Calculated properties

Q: What does DFT (PBEsol) give for hexagonal CrN (P6₃/mmc) (on the lattice of MoN)?
A: The theoretical band gap is 0.00 eV.